According to r²SCAN with HSE06 band edges, the Cr(V) defect in AlVO4 (space group P-1, No. 2) (Wyckoff position 2i (0.48, 0.2, 0.38), at the chemical potential limit that most favours the defect) has a formation energy E_f of the defect with charge +1 for a Fermi level at the top of the valence band of -1.30 eV, a formation energy E_f of the defect with charge 0 for a Fermi level at the top of the valence band of 1.23 eV and a formation energy E_f of the defect with charge -1 for a Fermi level at the top of the valence band of 4.78 eV. According to r2SCAN, Sr2Ir3Ge (space group R-3m, No. 166) has an absolute value of eQV_zz/h at the iridium nucleus of 371 MHz and a highest NQR transition frequency for Ir of 187 MHz.